crystal & symmetry & system & functional & remark & result \\
\hline
Cd$_{3}$BeTe$_{4}$ & P$\bar{4}$3m & $\mathrm{Zn_{i}}$ & the study of a defect in DD-RSH-CAM (with r2SCAN+rVV10's lattice and size correction) & - & E$_{C}$ − E$_{D}$ (DD-RSH-CAM) 1.01 eV; min(E$_{T}$ − E$_{V}$, E$_{C}$ − E$_{T}$) for the deepest defect level in DD-RSH-CAM 1.01 eV \\
BiOS & I4/mmm & $\mathrm{Y_{i}}$ & a hydrogen-like model (on r2SCAN+rVV10's band mass) & a hydrogen-like estimate & E$_{C}$ − E$_{D}$ (DD-RSH-CAM) 0.00 eV \\
3C-SiC & F$\bar{4}$3m & $\mathrm{F_{i}}$ & the study of a defect in DD-RSH-CAM (with r2SCAN's lattice and size correction) & - & E$_{C}$ − E$_{D}$ (DD-RSH-CAM) 1.16 eV; acceptor charge transition level (CTL) of the defect above E$_{V}$ in DD-RSH-CAM 1.30 eV; min(E$_{T}$ − E$_{V}$, E$_{C}$ − E$_{T}$) for the deepest defect level in DD-RSH-CAM 1.16 eV \\
MgAl$_{2}$Se$_{4}$ & R$\bar{3}$m & $\mathrm{Al_{i}}$ & a hydrogen-like model (on r2SCAN+rVV10's band mass) & a hydrogen-like estimate & E$_{C}$ − E$_{D}$ (DD-RSH-CAM) 0.04 eV \\